Computed values

## rhombohedral Y₄PdZn₂Al(10-10) slab (R-3m, No. 166), 7.2 Å film
DFT-r2SCAN results
density of states within about 0.2 eV of the Fermi level: 0.826 states/eV per atom

## trigonal Fe₅Si (P-3m1, No. 164)
DFT-r2SCAN results
density of states within about 0.2 eV of the Fermi level: 0.697 states/eV per atom
spin polarisation near the Fermi level: -38.35 %
largest spin moment on one atom: 2.562 μB

## monoclinic ZrPd₆Au₂(100) slab (C2/m, No. 12), 4.2 Å film
DFT-r2SCAN results
density of states within about 0.2 eV of the Fermi level: 0.969 states/eV per atom

## Ge4C (C2/m)
AM05 results
density of states within about 0.2 eV of the Fermi level: 0.061 states/eV per atom

## Ta3Ru2Al (P4/mmm), (110) surface, 4.2 Å film
r²SCAN+SOC results
density of states within about 0.2 eV of the Fermi level: 0.982 states/eV per atom

## Sr2PdZn (R3m), (11-20) surface, 6.6 Å film
DFT-HSE06 results
density of states within about 0.2 eV of the Fermi level: 0.550 states/eV per atom

## cubic GdHg(110) slab (Pm-3m, No. 221), 13.1 Å film
DFT-PBEsol results
density of states within about 0.2 eV of the Fermi level: 1.488 states/eV per atom
spin polarisation near the Fermi level: -12.82 %
largest spin moment on one atom: 7.207 μB

## hexagonal Ti₄Co₃(0001) slab (P6₃/m, No. 176), 6.3 Å film
DFT-PBEsol results
density of states within about 0.2 eV of the Fermi level: 1.263 states/eV per atom

## tetragonal Sr₂CoOsO₆(100) slab, 8.2 Å film
DFT-PBEsol results
remark: doubtful
density of states within about 0.2 eV of the Fermi level: 0.594 states/eV per atom
spin polarisation near the Fermi level: -40.08 %
largest spin moment on one atom: 2.333 μB

## tetragonal TaMo₂ (P4/mmm, No. 123)
vdW-DF3-opt1 results
density of states within about 0.2 eV of the Fermi level: 0.481 states/eV per atom

## tetragonal Ti₃NbRu₄ (P4/mmm, No. 123)
DFT-HSE06 results
density of states within about 0.2 eV of the Fermi level: 0.275 states/eV per atom

## orthorhombic La₂AgCu(010) slab (Pmn2₁, No. 31), 15.0 Å film
DFT-PBEsol results
density of states within about 0.2 eV of the Fermi level: 0.940 states/eV per atom

## tetragonal CaRuRhAs₂(100) slab (I-4m2, No. 119), 4.1 Å film
DFT-PBEsol results
remark: doubtful
density of states within about 0.2 eV of the Fermi level: 0.732 states/eV per atom

## orthorhombic Sr₃MgIn (Cmcm, No. 63)
HISS results
density of states within about 0.2 eV of the Fermi level: 0.535 states/eV per atom

## tetragonal W₂RuNi(100) slab (I4/mmm, No. 139), 7.6 Å film
DFT-PBEsol results
density of states within about 0.2 eV of the Fermi level: 0.823 states/eV per atom

## cubic TiMnRuAl (F-43m, No. 216)
DFT-HSE06 results
density of states within about 0.2 eV of the Fermi level: 0.406 states/eV per atom
spin polarisation near the Fermi level: 1.57 %
largest spin moment on one atom: 3.986 μB

## rhombohedral NiAgCu₂(11-20) slab (R-3m, No. 166), 5.2 Å film
DFT-PBEsol results
density of states within about 0.2 eV of the Fermi level: 0.761 states/eV per atom
spin polarisation near the Fermi level: -38.34 %
largest spin moment on one atom: 0.434 μB

## Y2PTe (P63/mmc)
DFT (LDA) results
density of states within about 0.2 eV of the Fermi level: 0.440 states/eV per atom

## rhombohedral Ge₂Te₃ (R-3m, No. 166)
mBEEF results
density of states within about 0.2 eV of the Fermi level: 0.521 states/eV per atom

## ScNiAlN (P4/nmm)
DFT-HSE06 results
density of states within about 0.2 eV of the Fermi level: 0.230 states/eV per atom

## MnFe₂PdNi₂, (110) surface slab, about 7 Å thick, with Pt for the outermost Mn
mBEEF results
density of states within about 0.2 eV of the Fermi level: 0.710 states/eV per atom
spin polarisation near the Fermi level: -57.02 %
largest spin moment on one atom: 3.946 μB

## orthorhombic Ru₄Ni(001) slab (Immm, No. 71), 19.6 Å film
vdW-DF-cx results
density of states within about 0.2 eV of the Fermi level: 1.073 states/eV per atom

## L21 Zr₂TiAl
TM results
density of states within about 0.2 eV of the Fermi level: 1.086 states/eV per atom
mean Fermi velocity: 2.276 10⁵ m/s
spin polarisation near the Fermi level: -11.75 %
largest spin moment on one atom: 1.271 μB

## trigonal MgLaNi₂As₂(11-20) slab (P-3m1, No. 164), 8.2 Å film
DFT-HSE06 results
density of states within about 0.2 eV of the Fermi level: 0.367 states/eV per atom